Calculated properties

Na2SbAsSeS3 [P1, no. 1]
functional: DD-r²SCANH with spin-orbit coupling
calculated E_gap: 1.9 eV

CaSn4Te5 [I4/m], temperature: 600, bands: hse06, carriers: holes, doping: 19
functional: AMSET without the carriers' screening of phonons (r²SCAN's bands fitted to HSE06's, with spin-orbit coupling)
Seebeck coefficient calculated with AMSET at 600 K and a hole concentration of 10¹⁹ cm⁻³: 344 μV/K
AMSET-calculated p-type power factor maximized over carrier concentration at 600 K: 46.8 μW/(cm K²)
(S²σ)_max for hole doping along the highest-PF axis (AMSET, T = 600 K): 55.0 μW/(cm K²)
p-type power factor anisotropy at 600 K (AMSET, best-axis peak over worst-axis value at the same doping): 1.3
peak p-type ZT at 600 K with an assumed lattice thermal conductivity: 1.55